Simulation summary

Within LAK on r2SCAN geometries, an In atom (bonded to 6 O; 2.57 Å from the defect) at interstitial H (charge -1; as a hydroxyl; nearest metals In at 2.6 Å, In at 2.6 Å, Ga at 2.7 Å, Ga at 2.8 Å and In at 2.8 Å) in a-InGaZnO4 at a low density of 5.24 g/cm³ (remark: such values missed their lab check, which had only other elements; a learned potential made the glass; metals trap two of the electrons, and in HSE06 such forms are almost never as stable as charge +1; the sign means little, as η is near 1) is found to have an indium-115 quadrupolar coupling C_Q of -238 MHz.